Simulation summary

the reaction N2H4* → 2 NH2* on Mo(110) precovered with 10.7 O per nm², 1.12 nm² cell / harmonic transition-state theory on rev-vdW-DF2 (remark: this method missed its lab check on clean surfaces' barriers; the layer has a lower arrangement that the search missed; any barrier to entering the layer is left out) / log10(reaction probability per collision from the gas) at 300 °C, site blocking by the layer ignored: 0.0
O2* → 2 O* on C2H5-precovered Ru(0001) (2.9 C2H5/nm²), lateral cell area: 1.02 nm² / harmonic transition-state theory on rev-vdW-DF2 (remark: this method missed its lab check on clean surfaces' barriers; the layer rearranges into a higher form than its reference, and a lower one may exist; the search may have missed a lower arrangement of the layer; any barrier to entering the layer is left out; no saddle, as the path falls straight to the products) / log10(reaction probability per collision from the gas) at 300 °C, site blocking by the layer ignored: 0.0